DFT results

When the reaction C8H20NSi* → CH2* + C7H18NSi* at a full inhibitor layer of (tert-butyl)(dimethylamino)dimethylsilane (bound by SiMe2(tBu)(NMe2) → SiC8H20N* + ½ H2; 2.0 per nm²) on clean (110) facet of W (surface cell area 1.48 nm²) is calculated with RPBE//r2SCAN+rVV10 (remark: r2SCAN+rVV10 missed its lab check on layers' densities and losses; the products may lie far above their lowest places), the reaction energy with products adsorbed is 0.48 eV.
When the reaction O-[C8H11O2Si]* + MoO2Cl2 → O-MoO2Cl* + [C8H11O2Si]Cl at a full inhibitor layer of trimethoxy(phenyl)silane (bound by SiPh(OMe)3 + H* → SiC8H11O2* + CH4O; 1.8 per nm²), less one molecule per cell, on amorphous Al₂O₃ surface with an OH density of 7.2 nm⁻² (surface cell area 1.11 nm²) is calculated with ωB97M-V//r2SCAN+rVV10 (remark: not checked against measurements; one patch of a glass that a learned potential made; the slab has a lower form), the ΔE, separated reactants → adsorbed products is -0.60 eV.